Calculated properties

monoclinic ZrO2, vacancy–gallium defect pair (V_O–Ga_Zr), charge 0, spin 1/2, on the O site with 3 Zr at a mean 2.09 Å, about C1 symmetry, nucleus: Zr with 6 O at 2.04 to 2.26 Å, with the most spin / r2SCAN on HSE06 geometries (remark: not checked against measurements; this charge is never the stable one) / e²qQ/h (⁹¹Zr): -56.5 MHz